Simulation summary

TASK predicts that rhombohedral SrCdSn2O6 (R3) has an effective mass of electrons of 0.31 mₑ.

HSE06 hybrid DFT predicts that Y2Au2Ga (Cmmm) (remark: without LO-TO splitting) has an ω_max(Γ) of 172 1/cm.